Simulation summary

- IrCu$_4$Zn$_3$ [Immm]: DFT (r2SCAN) real dielectric function ε$_1$(633 nm) -7.6, ε″(633 nm) 18
- Hf$_3$PdPt$_2$Zn$_2$Al [Amm2]: DFT (r2SCAN) real dielectric function ε$_1$(633 nm) 9.4, ε″(633 nm) 26
- MgZrIrPt [F-43m]: DFT (r2SCAN) real dielectric function ε$_1$(633 nm) -2.9, ε″(633 nm) 8.2
- Ni4CuAl2 [P21/m]: DFT (r2SCAN) real dielectric function ε$_1$(633 nm) -6.4, ε″(633 nm) 17